Computed values

Within r2SCAN meta-GGA, HfCoBN [P4/nmm] is found to have an unsigned quadrupole coupling constant (QCC) of Co of 54.0 MHz, a highest pure quadrupole resonance frequency of cobalt of 11.6 MHz, an EFG Vzz (B) of -0.33 ×10²¹ V/m², a B quadrupolar asymmetry parameter ηQ of 0.00, an unsigned quadrupole coupling constant (QCC) of B of 0.319 MHz and a highest pure quadrupole resonance frequency of boron of 0.160 MHz. Within r2SCAN+rVV10 shifted to the HSE06 gap, Rb2NaAmCl6 [C2/m] is found to have a direct absorption onset at α = 1 μm⁻¹ of 3.18 eV, a calculated offset of the absorption onset above the band gap of 0.08 eV, a direct absorption onset at α = 10 μm⁻¹ of 6.91 eV, a direct contribution to the absorption coefficient at 589 nm of 0.00 per μm and an ideal solar cell efficiency for a 0.5 μm thick absorber with direct absorption only of 0.8 %. Within r2SCAN meta-GGA, La2Pt3Ga4Sn [P-4m2] is found to have a number of 5p electrons per tin atom in filled states of 2.6 and an occupied Sn 5p band centre relative to EF of -3.82 eV. BaSnTeO6 [P-31c] was studied in r2SCAN shifted to the HSE06 gap, where its real part of the refractive index at 589 nm with the electric field perpendicular to c equals 1.82 and its index of refraction along c at a wavelength of 589 nm equals 1.79. Ti4AlC2Sb [P-6m2] was studied in r2SCAN meta-GGA, where its hyperbolic bandwidth equals 0.00 eV and its average imaginary part of the interband relative permittivity (800–2500 nm) equals 38. Within r2SCAN meta-GGA, Mg2NiAs2 [P63/mmc] is found to have a stiffness matrix element C11 of 175 GPa, a stiffness matrix element C12 of 79.2 GPa, a stiffness matrix element C13 of 45.8 GPa, a stiffness matrix element C33 of 106 GPa and a stiffness matrix element C44 of 23.6 GPa. Within r2SCAN meta-GGA, La2PdPtAl2 [Pmc21] is found to have a L* of 77, a color coordinate a* of -1, a CIE 1976 b* coordinate of 2 and a CIELAB chroma of 2. Within r2SCAN meta-GGA, Sc2Nb3Ge3 [Amm2] is found to have a bulk modulus K of 140 GPa.